Computed values

Within r2SCAN, the (111) surface of cubic InLu₃O₆ in Ia3̄, No. 206 is found to have a surface energy γ of 1.1 J/m^2.
The (133) surface of orthorhombic BMo₂ in Fddd, No. 70 was studied in r2SCAN, where its surface energy γ equals 3.1 J/m^2.